Simulation summary

We ran r2SCAN+rVV10 on a bilayer of WSSe (S-W-Se from the bottom) on MoSSe (S-Mo-Se from the bottom) with its upper layer shifted 1/6 of the cell's long diagonal from AbA AbA stacking (sites lettered from the bottom, anions in capitals, strained to a common lattice, AbA BcB is at 1/3) (remark: not checked against measurements) and found that its energy measured from that of the AbA BcB registry is 44.59 meV per unit cell, its interlayer distance between facing atomic planes is 3.539 angstrom and its dipole potential step (upper vacuum relative to lower vacuum) is 1409.0 mV.